DFT results

formula  symmetry  system  theory  remark  result  measured
Sc₄O₃N  R-3m, #166  -  isotropic Eliashberg theory in r²SCAN  -  superconducting temperature by isotropic Eliashberg theory 7.9 K  -
YSb₃Se₆  Pmn2₁, #31  -  DFT (r2SCAN)  -  bulk modulus 24 GPa  -
Y₂ZnS₄  Fd-3m, #227  -  hybrid DFT (HSE06)  -  theoretical band gap 1.62 eV  -
La₂IrTe  R-3m, #166  -  DFT (r2SCAN)  -  ratio of the second-greatest to the greatest of the three principal plasma energies 0.91; share of sunlight that a flat surface absorbs 61 %; transmittance of daylight through a film 10 nm thick 36 %; plasmonic quality −ε1/ε2 at 633 nm 0.00; reflectance at 633 nm 38 %; contrast of the reflectance between polarisations at 633 nm 3 points  -
NiPtCr₂O₆  R3, #146  temperature: 300  Boltzmann equation in r²SCAN+U  without scattering by spins  mean lattice thermal conductivity in r2SCAN+U at 300 K 28.9 W/(m K); lattice thermal conductivity in its worst direction at 300 K by the Boltzmann equation in r2SCAN+U 28.91 W/(m K); ratio of the best direction's lattice thermal conductivity to the worst's at 300 K by the Boltzmann equation in r2SCAN+U 1.00  -
ordered TiGe₀.₅Si₁.₅  C2, #5  spin-orbit: if heavy  DFT (r2SCAN)  -  resistivity at 300 K of a square wire 8 nm wide in r2SCAN, with any correction for spin-orbit coupling 23.9 μΩ cm  -
Cs₅SnP₃  P2₁/c, #14  -  hybrid DFT (HSE06)  -  theoretical least direct gap 1.65 eV  -
Cs₂AgVSe₄  Fddd, #70  -  hybrid DFT (HSE06)  -  theoretical band gap 2.01 eV  -
scrutinyite-type SnO₂  -  -  DFT (r2SCAN)  -  shear modulus 91 GPa; Young's modulus 238 GPa  SnO2 (P42/mnm): Young's modulus = 230 GPa (typical, dense ceramic); SnO2 (cassiterite (rutile structure), P42/mnm): shear modulus = 101.8 GPa (298 K, isotropic average)
Sc₃Se₄  C2/m, #12  (31-1) facet  DFT (r2SCAN)  -  surface energy 0.47 J/m²  -
Si3As4O12  C2  -  r²SCAN+rVV10  -  cohesive energy 5.27 eV/atom  -
MgNiPd₂O₆  Cmmm, #65  temperature: 300  Boltzmann equation in PET-MAD, on a structure that the potential relaxed and DFT didn't  -  share of the lattice thermal conductivity that is tunnelling between modes at 300 K by the Boltzmann equation in a learned potential 1.81 %; share of the heat-carrying phonons' scattering that is by four-phonon collisions at 300 K by the Boltzmann equation in a learned potential 10.5 %; free path beyond which half of the heat is carried at 300 K by the Boltzmann equation in a learned potential 96.0 nm; lattice thermal conductivity along a at 300 K by the Boltzmann equation in a learned potential 15.70 W/(m K); lattice thermal conductivity along b at 300 K by the Boltzmann equation in a learned potential 13.62 W/(m K); lattice thermal conductivity along c at 300 K by the Boltzmann equation in a learned potential 25.00 W/(m K)  -